First-principles data

Q: What does r²SCAN give for F₇K₃Mg₂ (I4/mmm) (under biaxial strain of -3% in the (001) plane, other dimensions fixed)?
A: The average nearest-neighbor distance is 2.116 Å, the minimum first-shell coordination distance d_min of K is 2.578 Å and the longest K–neighbour distance in the first coordination sphere is 2.766 Å.

Task: estimate the GGA-PBEsol result for Cs₂HgRb₂Sb₂ (R-3m) (at the lattice parameters of Cs₂K₂HgSb₂).
Answer: average nearest-neighbor distance 3.290 Å and average Rb-site bond length (12 nearest neighbors) 4.120 Å

Task: estimate the r²SCAN result for Mo₄W₅ (C2/m) (under biaxial strain of -3% in the (001) plane, other dimensions fixed).
Answer: average nearest-neighbor distance 2.657 Å, minimum first-shell coordination distance d_min of Mo 2.654 Å and longest Mo–neighbour distance in the first coordination sphere 2.719 Å

Q: What does r²SCAN give for C₂CrMo₂N₂V (P-3m1) (at the lattice parameters of TiCrMo₂C₂N₂)?
A: The average nearest-neighbor distance is 2.116 Å and the average V-site bond length (6 nearest neighbors) is 2.119 Å.

Q: What does r²SCAN give for C₂Ga₄SSe (I-4) (at the lattice parameters of Al₄C₂SSe)?
A: The average nearest-neighbor distance is 2.079 Å and the average Ga-site bond length (2 nearest neighbors) is 1.963 Å.

Q: What does GGA-PBEsol give for As₂CoLa (P4/nmm) (at the lattice parameters of LaCoSb₂)?
A: The average nearest-neighbor distance is 2.805 Å and the d_avg (As site to first-shell neighbours) is 2.928 Å.

Q: What does r²SCAN give for MoTa₆W (I4/mmm) (under biaxial strain of +1% in the (110) plane, other dimensions fixed)?
A: The average nearest-neighbor distance is 2.826 Å, the minimum first-shell coordination distance d_min of Mo is 2.808 Å and the longest Mo–neighbour distance in the first coordination sphere is 2.808 Å.

Q: What does r²SCAN give for AlRh₄Ti₅ (P4/mmm) (at the lattice parameters of Ti₅Mo₄Al)?
A: The average nearest-neighbor distance is 2.727 Å and the average Rh-site bond length (14 nearest neighbors) is 2.912 Å.

Q: What does r²SCAN give for B27 titanium monosilicide (+2.4% [001]/[100] shear strain)?
A: The average nearest-neighbor distance is 2.474 Å, the minimum first-shell coordination distance d_min of Ti is 2.550 Å and the longest Ti–neighbour distance in the first coordination sphere is 2.783 Å.

Q: What does GGA-PBEsol give for GeLiNO (Pmmn) (at the lattice parameters of LiSnNO)?
A: The average nearest-neighbor distance is 2.084 Å and the average Ge-site bond length (6 nearest neighbors) is 2.095 Å.

Q: What does r²SCAN give for AsBa₂Cu₂P (P-6m2) (under biaxial strain of +3% in the (10-10) plane, other dimensions fixed)?
A: The average nearest-neighbor distance is 2.772 Å, the minimum first-shell coordination distance d_min of P is 2.438 Å and the longest P–neighbour distance in the first coordination sphere is 2.533 Å.

Q: What does r²SCAN give for LaN₄Rb₂Re (I-4) (at the lattice parameters of K₂LaReN₄)?
A: The average nearest-neighbor distance is 2.158 Å and the average Rb-site bond length (4 nearest neighbors) is 2.920 Å.

Q: What does GGA-PBEsol give for CoFe (C2/m) (under biaxial strain of +3% in the (001) plane) (remark: doubtful)?
A: The average nearest-neighbor distance is 2.377 Å and the minimum first-shell coordination distance d_min of Co is 2.372 Å.

Task: estimate the r²SCAN result for a sheet of ZrSiTe (+2% uniaxial strain along a shortest lattice vector).
Answer: average nearest-neighbor distance 2.797 Å, geometric thickness (center to center of the outermost atoms) 7.029 Å, minimum first-shell coordination distance d_min of Si 2.618 Å, longest Si–neighbour distance in the first coordination sphere 2.832 Å and in-plane strain perpendicular to the loading direction -0.288 %

Q: What does r²SCAN give for C₂HfSi (R3m) (at the lattice parameters of TiSiC₂)?
A: The average nearest-neighbor distance is 1.913 Å and the average Hf-site bond length (4 nearest neighbors) is 2.050 Å.

Task: estimate the HSE result for MgTe₂Zn (Pmn2₁) (uniaxial strain ∥ [100]: +3%, transverse dimensions constant).
Answer: average nearest-neighbor distance 2.711 Å, minimum first-shell coordination distance d_min of Zn 2.679 Å and longest Zn–neighbour distance in the first coordination sphere 2.729 Å

Task: estimate the GGA-PBEsol result for a freestanding sheet of PtReSe₂Te₂.
Answer: average nearest-neighbor distance 2.533 Å, geometric thickness (center to center of the outermost atoms) 3.598 Å, lattice constant a 3.670 Å, b-axis length 5.989 Å and average Re-site bond length (8 nearest neighbors) 2.697 Å

Task: estimate the r²SCAN result for As₄CaLi₂Zr (P4mm) (under biaxial strain of +1.5% in the (110) plane, other dimensions fixed).
Answer: average nearest-neighbor distance 2.699 Å, minimum first-shell coordination distance d_min of Ca 3.012 Å and longest Ca–neighbour distance in the first coordination sphere 3.229 Å

Task: estimate the GGA-PBEsol result for Fe₅MnTl₄ (P4/mmm) (at the lattice parameters of MnFe₅Al₄).
Answer: average nearest-neighbor distance 2.419 Å and average Tl-site bond length (8 nearest neighbors) 2.491 Å

Q: What does HSE give for HfZr2Pt4Bi4 (I-42m) (on the lattice of HfZr2Pt4Sb4)?
A: The average nearest-neighbor distance is 2.680 Å and the d_avg (Bi site to first-shell neighbours) is 2.877 Å.

Q: What does r²SCAN give for AgCo₂Cu₃ (P4/mmm) (at the lattice parameters of Pt₂AgCu₃)?
A: The average nearest-neighbor distance is 2.596 Å and the average Co-site bond length (12 nearest neighbors) is 2.639 Å.

Task: estimate the r²SCAN result for niobium (Nb) (Im-3m) (+3.6% [110]/[001] shear strain).
Answer: average nearest-neighbor distance 2.813 Å, minimum first-shell coordination distance d_min of Nb 2.813 Å and longest Nb–neighbour distance in the first coordination sphere 2.910 Å

Q: What does r²SCAN give for BiPTi₂ (P6₃/mmc) (at the lattice parameters of Ti₂PSb)?
A: The average nearest-neighbor distance is 2.532 Å and the average Bi-site bond length (6 nearest neighbors) is 2.854 Å.

Q: What does r²SCAN give for HfO₆PbZn₂ (R3) (at the lattice parameters of Zn₂HfSnO₆)?
A: The average nearest-neighbor distance is 2.003 Å and the average Pb-site bond length (6 nearest neighbors) is 2.157 Å.

Task: estimate the r²SCAN result for NbRu₃ (I4/mmm) (uniaxial strain ∥ [001]: -3.6%, transverse dimensions constant).
Answer: average nearest-neighbor distance 2.700 Å, minimum first-shell coordination distance d_min of Nb 2.700 Å and longest Nb–neighbour distance in the first coordination sphere 2.730 Å

Task: estimate the r²SCAN result for HfO₇SnSr₃ (I4mm) (at the lattice parameters of Ca₃HfSnO₇).
Answer: average nearest-neighbor distance 2.122 Å and d_avg (Sr site to first-shell neighbours) 2.748 Å

Task: estimate the r²SCAN result for Si₄TiZr (P-1) (+4.5% [100]/[010] shear strain).
Answer: average nearest-neighbor distance 2.504 Å, minimum first-shell coordination distance d_min of Si 2.371 Å and longest Si–neighbour distance in the first coordination sphere 2.949 Å

Task: estimate the rev-vdW-DF2 result for Pd₂Se₃Te (Pc) (under biaxial strain of +1.5% in the (010) plane, other dimensions fixed).
Answer: average nearest-neighbor distance 2.575 Å, minimum first-shell coordination distance d_min of Te 2.653 Å and longest Te–neighbour distance in the first coordination sphere 2.721 Å

Q: What does HSE give for BaS₄SrTi (I4mm) (at the lattice parameters of BaSrZrS₄)?
A: The average nearest-neighbor distance is 2.644 Å and the average Ti-site bond length (6 nearest neighbors) is 2.462 Å.

Task: estimate the r²SCAN result for a freestanding sheet of vanadium(III) oxychloride (VOCl) (isotropic in-plane strain of +4.8%).
Answer: average nearest-neighbor distance 2.149 Å, geometric thickness (center to center of the outermost atoms) 4.977 Å, minimum first-shell coordination distance d_min of Cl 2.404 Å and longest Cl–neighbour distance in the first coordination sphere 2.404 Å

Q: What does r²SCAN give for HfN₃NbTa (P3m1) (at the lattice parameters of TiTaNbN₃)?
A: The average nearest-neighbor distance is 2.166 Å and the average Hf-site bond length (6 nearest neighbors) is 2.176 Å.

Task: estimate the r²SCAN result for Co₅Ir₂Pt₃ (P3m1) (under biaxial strain of +2.25% in the (0001) plane, other dimensions fixed).
Answer: average nearest-neighbor distance 2.568 Å, minimum first-shell coordination distance d_min of Ir 2.623 Å and longest Ir–neighbour distance in the first coordination sphere 2.843 Å